First-principles data

Calculations on the aqueous cleavage of the Ge-Ge bond of Ge(GeH3)(OH)2-GeH3 (a cluster model of germanium) by F⁻ (1 further explicit water, etchant at 1 mol/L, associative path) with r2SCAN-D4/SMD//B3LYP-D4 (remark: this method missed its lab check; with so few waters the barrier may be far off; ωB97M-V's barriers for Ge and SiGe are far above those from measured etch rates) yield a Gibbs energy barrier at 25 °C (largest rise from the reactants or any minimum reached first) of 71.3 kJ/mol and a log10 of the Eyring rate per bond in s⁻¹ (25 °C, 1 mol/L of etchant) of 0.3.